Calculated properties

compound	space group	system	functional	result
Si4C3Sn	P3m1	-	PET-MAD-S 1.6 (machine-learned potential)	elastic constant C44 88.70 GPa; highest zone-centre vibration of the computed cell 821.9 cm⁻¹
W4Mo	C2/m	(100) surface plane, film thickness 6.4 Å	DFT-PBEsol	mean distance to the nearest neighbour 2.606 Å; distance between the film's outermost nuclei 4.847 Å; shortest distance between two atoms 2.559 Å
LuIn3	Pm-3m	-	DFT-PBEsol	energy of formation -0.4 eV per atom
Ta2NbN3	P3	Mo_{Nb} center (3-fold site), 1 out of 6	DFT-PBEsol	substitution energy 1.6 eV